Computed values

crystal	symmetry	case	method	energy relative to the unstrained cell [meV/atom]	mean in-plane stress, positive in tension [GPa]
HfIr<sub>2</sub>Ga	I4/mmm, #139	-2.4% biaxial strain in the (001) plane, other dimensions held	PET-OMat-S (machine-learned potential)	28.40	-12.66
alpha-quartz germanium dioxide	-	+1.5% biaxial strain in the (0001) plane	DFT (PBEsol)	1.252	0.978